monoclinic HfO2 in P2_1/c, no. 14, defect pair of a substitutional In impurity at the Hf site and an interstitial F atom (In_Hf–F_i) by HSE06 (remark: In_Hf–F_i can rearrange into a lower defect) -> metastable transition level above valence band (-1/-2) 1.74 eV, metastable transition level below conduction band (-1/-2) 3.95 eV